Computed values

Formula & Symmetry & Functional & Result \\
\hline
LaY$_{5}$Au$_{4}$ & P4/mmm, No. 123 & r²SCAN & imaginary dielectric function ε$_{2}$ (interband only) at 0.5 eV 71; imaginary dielectric function ε$_{2}$ (interband only) at 0.75 eV 51; imaginary dielectric function ε$_{2}$ (interband only) at 1 eV 41; imaginary dielectric function ε$_{2}$ (interband only) at 1.25 eV 23; imaginary dielectric function ε$_{2}$ (interband only) at 1.5 eV 15; imaginary dielectric function ε$_{2}$ (interband only) at 2 eV 10 \\
MoNiRh2 & Pmmn & r²SCAN & imaginary dielectric function ε$_{2}$ (interband only) at 0.5 eV 84; imaginary dielectric function ε$_{2}$ (interband only) at 0.75 eV 67; imaginary dielectric function ε$_{2}$ (interband only) at 1 eV 59; imaginary dielectric function ε$_{2}$ (interband only) at 1.25 eV 48; imaginary dielectric function ε$_{2}$ (interband only) at 1.5 eV 46; imaginary dielectric function ε$_{2}$ (interband only) at 2 eV 49 \\
Pd$_{8}$Cu$_{2}$Ga & C2/m, No. 12 & r²SCAN & imaginary dielectric function ε$_{2}$ (interband only) at 3 eV 11; imaginary dielectric function ε$_{2}$ (interband only) at 5 eV 5.6 \\
Cu$_{3}$Au$_{2}$Al & Cmmm, No. 65 & r²SCAN & imaginary dielectric function ε$_{2}$ (interband only) at 3 eV 8.7; imaginary dielectric function ε$_{2}$ (interband only) at 5 eV 5.4 \\
Y$_{5}$ZnS$_{4}$ & I4/m, No. 87 & r²SCAN & imaginary dielectric function ε$_{2}$ (interband only) at 3 eV 5.7; imaginary dielectric function ε$_{2}$ (interband only) at 5 eV 4.4 \\
SrIr$_{4}$Si$_{3}$ & P4/mmm, No. 123 & r²SCAN & imaginary dielectric function ε$_{2}$ (interband only) at 3 eV 11; imaginary dielectric function ε$_{2}$ (interband only) at 5 eV 7.8 \\
La$_{2}$Pd$_{3}$Zn$_{2}$ & Cmcm, No. 63 & r²SCAN & imaginary dielectric function ε$_{2}$ (interband only) at 0.5 eV 74; imaginary dielectric function ε$_{2}$ (interband only) at 0.75 eV 54; imaginary dielectric function ε$_{2}$ (interband only) at 1 eV 44; imaginary dielectric function ε$_{2}$ (interband only) at 1.25 eV 30; imaginary dielectric function ε$_{2}$ (interband only) at 1.5 eV 22; imaginary dielectric function ε$_{2}$ (interband only) at 2 eV 14 \\
ScInAl$_{2}$ & P4/mmm, No. 123 & r²SCAN & imaginary dielectric function ε$_{2}$ (interband only) at 0.5 eV 5.4; imaginary dielectric function ε$_{2}$ (interband only) at 0.75 eV 9.9; imaginary dielectric function ε$_{2}$ (interband only) at 1 eV 15; imaginary dielectric function ε$_{2}$ (interband only) at 1.25 eV 17; imaginary dielectric function ε$_{2}$ (interband only) at 1.5 eV 28; imaginary dielectric function ε$_{2}$ (interband only) at 2 eV 41 \\
AlB2-type ZrB2 & P6/mmm & r²SCAN & imaginary dielectric function ε$_{2}$ (interband only) at 0.5 eV 20; imaginary dielectric function ε$_{2}$ (interband only) at 0.75 eV 25; imaginary dielectric function ε$_{2}$ (interband only) at 1 eV 28; imaginary dielectric function ε$_{2}$ (interband only) at 1.25 eV 28; imaginary dielectric function ε$_{2}$ (interband only) at 1.5 eV 27; imaginary dielectric function ε$_{2}$ (interband only) at 2 eV 22 \\
PrRu₂B₂ & Fddd, #70 & r²SCAN & imaginary dielectric function ε$_{2}$ (interband only) at 0.5 eV 46; imaginary dielectric function ε$_{2}$ (interband only) at 0.75 eV 30; imaginary dielectric function ε$_{2}$ (interband only) at 1 eV 22; imaginary dielectric function ε$_{2}$ (interband only) at 1.25 eV 20; imaginary dielectric function ε$_{2}$ (interband only) at 1.5 eV 21; imaginary dielectric function ε$_{2}$ (interband only) at 2 eV 24 \\
BaNiAl$_{4}$ & Pmma, No. 51 & r²SCAN & imaginary dielectric function ε$_{2}$ (interband only) at 0.5 eV 38; imaginary dielectric function ε$_{2}$ (interband only) at 0.75 eV 34; imaginary dielectric function ε$_{2}$ (interband only) at 1 eV 27; imaginary dielectric function ε$_{2}$ (interband only) at 1.25 eV 29; imaginary dielectric function ε$_{2}$ (interband only) at 1.5 eV 28; imaginary dielectric function ε$_{2}$ (interband only) at 2 eV 21 \\
CaPdSb & P$\bar{6}$m2, No. 187 & r²SCAN & imaginary dielectric function ε$_{2}$ (interband only) at 0.5 eV 19; imaginary dielectric function ε$_{2}$ (interband only) at 0.75 eV 15; imaginary dielectric function ε$_{2}$ (interband only) at 1 eV 0.57; imaginary dielectric function ε$_{2}$ (interband only) at 1.25 eV 0.19; imaginary dielectric function ε$_{2}$ (interband only) at 1.5 eV 0.29; imaginary dielectric function ε$_{2}$ (interband only) at 2 eV 4.3 \\
Ba$_{2}$CaAg$_{3}$Bi$_{4}$ & P$\bar{4}$m2, No. 115 & r2SCAN+rVV10 & imaginary dielectric function ε$_{2}$ (interband only) at 3 eV 13; imaginary dielectric function ε$_{2}$ (interband only) at 5 eV 5.8 \\
ScHf$_{5}$Zn$_{6}$ & Immm, No. 71 & r²SCAN & imaginary dielectric function ε$_{2}$ (interband only) at 0.5 eV 15; imaginary dielectric function ε$_{2}$ (interband only) at 0.75 eV 23; imaginary dielectric function ε$_{2}$ (interband only) at 1 eV 30; imaginary dielectric function ε$_{2}$ (interband only) at 1.25 eV 27; imaginary dielectric function ε$_{2}$ (interband only) at 1.5 eV 30; imaginary dielectric function ε$_{2}$ (interband only) at 2 eV 25 \\
Y$_{6}$NiZn$_{5}$ & Cmmm, No. 65 & r²SCAN & imaginary dielectric function ε$_{2}$ (interband only) at 0.5 eV 50; imaginary dielectric function ε$_{2}$ (interband only) at 0.75 eV 29; imaginary dielectric function ε$_{2}$ (interband only) at 1 eV 20; imaginary dielectric function ε$_{2}$ (interband only) at 1.25 eV 17; imaginary dielectric function ε$_{2}$ (interband only) at 1.5 eV 14; imaginary dielectric function ε$_{2}$ (interband only) at 2 eV 15 \\
ZrSe & P63/mmc & r²SCAN & imaginary dielectric function ε$_{2}$ (interband only) at 0.5 eV 48; imaginary dielectric function ε$_{2}$ (interband only) at 0.75 eV 42; imaginary dielectric function ε$_{2}$ (interband only) at 1 eV 33; imaginary dielectric function ε$_{2}$ (interband only) at 1.25 eV 27; imaginary dielectric function ε$_{2}$ (interband only) at 1.5 eV 22; imaginary dielectric function ε$_{2}$ (interband only) at 2 eV 17 \\